According to DFT (r2SCAN), Li2Pt3 (space group R-3m, rhombohedral) has a phonon-limited electrical resistivity at 300 K in the lowest-resistivity direction of 3.49 uOhm cm, a resistivity anisotropy ρ_max/ρ_min of 66.72, a phonon contribution to the resistivity at 77 K (Ziman formula, r2SCAN meta-GGA) of 0.93 uOhm cm, a temperature coefficient of the phonon-limited resistivity at 300 K in r2SCAN of 0.355 % per K, a r2SCAN Drude scattering time τ at 300 K of 17.1 fs and a plasma energy ħω_p (r2SCAN) of 7.42 eV. At the DFT (r2SCAN) level, YCuSn (space group P63mc, hexagonal) shows a phonon-limited electrical resistivity at 300 K in the lowest-resistivity direction of 19.54 uOhm cm, a resistivity anisotropy ρ_max/ρ_min of 3.01, a phonon contribution to the resistivity at 77 K (Ziman formula, r2SCAN meta-GGA) of 4.24 uOhm cm, a temperature coefficient of the phonon-limited resistivity at 300 K in r2SCAN of 0.356 % per K, a r2SCAN Drude scattering time τ at 300 K of 52.2 fs and a plasma energy ħω_p (r2SCAN) of 1.93 eV. According to DFT (PBEsol), AuIn (space group P63/mmc, hexagonal) has a phonon-limited electrical resistivity at 300 K in the lowest-resistivity direction of 9.63 uOhm cm, a resistivity anisotropy ρ_max/ρ_min of 1.44, a phonon contribution to the electrical resistivity at 77 K (Ziman formula) of 2.44 uOhm cm, a phonon-limited temperature coefficient of resistivity α (300 K) of 0.34 % per K, a Drude scattering time τ at 300 K of 7.5 fs and a DFT-PBEsol intraband plasma frequency of 7.82 eV. At the DFT (r2SCAN) level, CaCu2Si2 (space group I4/mmm, tetragonal) shows a phonon-limited electrical resistivity at 300 K in the lowest-resistivity direction of 6.87 uOhm cm, a resistivity anisotropy ρ_max/ρ_min of 1.41, a phonon contribution to the resistivity at 77 K (Ziman formula, r2SCAN meta-GGA) of 1.03 uOhm cm, a temperature coefficient of the phonon-limited resistivity at 300 K in r2SCAN of 0.393 % per K, a r2SCAN Drude scattering time τ at 300 K of 16.2 fs and a plasma energy ħω_p (r2SCAN) of 5.95 eV.